Calculated properties

At the r²SCAN level, a defect pair of N on the O site and Zn on the In site (N(O)–Zn(In)) in bixbyite In₂O₃ (charge +4, C1 symmetry, local vibrational mode: the highest of 4 found about its light atoms) (remark: the defect has a further local mode, which wasn't calculated) shows a fraction of the mode's kinetic energy localized on the defect's N atom of 0.54, a fraction of the mode's kinetic energy on an O atom 1.25 Å from the defect's N (larger fraction of 2 such atoms) of 0.36, a mode kinetic energy fraction on O at 1.25 Å from the defect N atom (lower value of 2 such neighbors) of 0.10 and a tilt of the defect N atom's oscillation direction away from ⟨110⟩ of 21 degrees.